Simulation summary

GFN1-xTB (tight binding) predicts that GeSi2N4 in Pm has a reciprocal of the direction-averaged inverse hole effective mass of 1.967 m_0.